{"compound": "gaseous BF3(OH2)⁻", "system": "doublet, in loosely held pieces, anion of: aquatrifluoroboron", "method": "ωB97X-D3(BJ)", "shortest B–F distance [Å]": 1.410, "B–O separation [Å]": 1.458}
{"compound": "gaseous BF3(NHMe2)⁺", "system": "doublet, in loosely held pieces, cation of: (dimethylamine)trifluoroboron", "method": "ωB97X-D3(BJ)", "shortest B–F distance [Å]": 1.303, "B–N separation [Å]": 4.212}